Simulation summary

- TaCrW2C3 (R3m), at 3 GPa: DFT-r2SCAN change in volume -0.917 %
- Ga$_2$Co$_3$Mn (P-3m1), 1.5 GPa: DFT-r2SCAN change in volume -0.807 %
- RuTiBaO$_6$ (P-31m), 1.5 GPa: DFT-r2SCAN change in volume -2.276 %
- delta3-MoN, 15 GPa: DFT-r2SCAN change in volume -3.887 %
- SnZnCu$_2$S$_4$ (I-4), 4 GPa: DFT-HSE06 change in volume -4.828 %
- WZnN$_2$ (P6$_3$mc), 20 GPa: DFT-r2SCAN change in volume -6.225 %
- SnCa$_4$Te$_5$ (I4/mmm), 1.5 GPa: DFT-r2SCAN change in volume -3.376 %
- ordered Sn$_{1.5}$Si$_{1.5}$Pb (P3m1), 3 GPa: DFT-r2SCAN change in volume -5.244 %
- PbIn2SnO6 (R-3), at 1.5 GPa: DFT-HSE06 change in volume -1.569 %
- Sn$_2$InAuNi$_8$ (P3m1), 8 GPa: DFT-r2SCAN change in volume -4.403 %
- InPd$_6$V (P4/mmm), 10 GPa: DFT-r2SCAN change in volume -4.960 %
- C14H22CuN4 (P-1), at 0.5 GPa: r2SCAN+D3(BJ) change in volume -3.718 %
- CdKCO$_3$F (P-6m2), 1.5 GPa: DFT-r2SCAN change in volume -2.017 %
- GaTi$_3$N$_2$ (P6$_3$/mmc), 10 GPa: DFT-r2SCAN change in volume -4.519 %
- Rh$_4$CoCr$_2$V (I4/mmm), 1.5 GPa: DFT-PBEsol (remark: doubtful) change in volume -0.598 %
- CoTiGe (P-62m), 2.5 GPa: DFT-r2SCAN change in volume -1.373 %
- HgCd$_5$S$_5$Te (P3m1), 8 GPa: DFT-r2SCAN change in volume -10.60 %
- COS (R3m), at 2 GPa: HSE06+D3 change in volume -19.35 %
- scheelite-type VYO$_4$ (I4$_1$/a), 6 GPa: DFT-HSE06 change in volume -3.560 %
- Cd$_6$S$_5$Se (R3m), 2 GPa: DFT-r2SCAN change in volume -3.086 %
- Hf$_3$Sr$_4$O$_{10}$ (I4/mmm), 15 GPa: DFT-r2SCAN change in volume -7.717 %
- Ge$_3$Bi$_2$Te$_6$ (R3m), 2 GPa: r2SCAN+rVV10 change in volume -5.150 %
- Al$_2$Ti$_6$O (P-3m1), 9 GPa: DFT-r2SCAN change in volume -5.599 %
- Pd$_4$Sr$_2$As$_3$ (I-4m2), 6 GPa: DFT-r2SCAN change in volume -5.481 %